beta-MoGe2 (I4/mmm), spin-orbit: if heavy by r2SCAN meta-GGA => ρ(300 K) for 8 nm × 8 nm wire (r2SCAN, SOC-corrected where applicable) 38.8 μΩ-cm
Ti4In2B2C (#166), spin-orbit: if heavy by r2SCAN meta-GGA => ρ(300 K) for 8 nm × 8 nm wire (r2SCAN, SOC-corrected where applicable) 21.7 μΩ-cm
MgRhIn (#131), spin-orbit: if heavy by r2SCAN meta-GGA => ρ(300 K) for 8 nm × 8 nm wire (r2SCAN, SOC-corrected where applicable) 13.7 μΩ-cm
V2C (#60) by r2SCAN meta-GGA => ρ(300 K) for 8 nm × 8 nm wire (r2SCAN, SOC-corrected where applicable) 61.4 μΩ-cm, Drude relaxation time at 300 K (r2SCAN, with any spin-orbit correction) 15.4 fs, electrical resistivity due to phonon scattering at 77 K in the Ziman approximation, using r2SCAN with any correction for spin-orbit interaction 4.30 μΩ-cm, Drude plasma energy at the r2SCAN level, with any correction for the spin-orbit interaction 2.52 eV, phonon-limited (1/ρ)(dρ/dT) at T = 300 K 0.426 % per K, resistivity along the most resistive direction divided by that along the least resistive (r²SCAN, any spin-orbit correction included) 1.80
TiCo4Be3 (#229), spin-orbit: if heavy by r2SCAN meta-GGA => ρ(300 K) for 8 nm × 8 nm wire (r2SCAN, SOC-corrected where applicable) 15.4 μΩ-cm
Ti2Zn3Al3 (#47), spin-orbit: if heavy by r2SCAN meta-GGA => ρ(300 K) for 8 nm × 8 nm wire (r2SCAN, SOC-corrected where applicable) 25.4 μΩ-cm
ScTi2B6 (#191), spin-orbit: if heavy by r2SCAN meta-GGA => ρ(300 K) for 8 nm × 8 nm wire (r2SCAN, SOC-corrected where applicable) 20.4 μΩ-cm
Sc2GeSiO2 (#115), spin-orbit: if heavy by r2SCAN meta-GGA => ρ(300 K) for 8 nm × 8 nm wire (r2SCAN, SOC-corrected where applicable) 18.4 μΩ-cm
ScMgB4 (Pmmm), spin-orbit: if heavy by r2SCAN meta-GGA => ρ(300 K) for 8 nm × 8 nm wire (r2SCAN, SOC-corrected where applicable) 21.9 μΩ-cm
Ni3PdAs4 (#164), spin-orbit: if heavy by r2SCAN meta-GGA => ρ(300 K) for 8 nm × 8 nm wire (r2SCAN, SOC-corrected where applicable) 34.3 μΩ-cm
SrCoSi3 (#107), spin-orbit: if heavy by r2SCAN meta-GGA => ρ(300 K) for 8 nm × 8 nm wire (r2SCAN, SOC-corrected where applicable) 37.4 μΩ-cm
SrC3Br (#164), spin-orbit: if heavy by r2SCAN meta-GGA => ρ(300 K) for 8 nm × 8 nm wire (r2SCAN, SOC-corrected where applicable) 21.5 μΩ-cm
Ni5Ag7Zn2Al2Ge2 (#123), spin-orbit: if heavy by r2SCAN meta-GGA => ρ(300 K) for 8 nm × 8 nm wire (r2SCAN, SOC-corrected where applicable) 22.2 μΩ-cm
NiCu2Zn (#123), spin-orbit: if heavy by r2SCAN meta-GGA => ρ(300 K) for 8 nm × 8 nm wire (r2SCAN, SOC-corrected where applicable) 15.2 μΩ-cm
NaCa2C6S2 (#156) by r2SCAN meta-GGA => ρ(300 K) for 8 nm × 8 nm wire (r2SCAN, SOC-corrected where applicable) 18.3 μΩ-cm, Drude relaxation time at 300 K (r2SCAN, with any spin-orbit correction) 40.6 fs, Ziman resistivity ρe-ph at T = 77 K 0.74 μΩ-cm, Drude plasma energy at the r2SCAN level, with any correction for the spin-orbit interaction 3.44 eV, temperature coefficient of the phonon-limited resistivity at 300 K (r2SCAN, with any spin-orbit correction) 0.685 % per K, resistivity along the most resistive direction divided by that along the least resistive (r²SCAN, any spin-orbit correction included) 445.90
LiCaMg4Pd (#63), spin-orbit: if heavy by r2SCAN meta-GGA => ρ(300 K) for 8 nm × 8 nm wire (r2SCAN, SOC-corrected where applicable) 23.9 μΩ-cm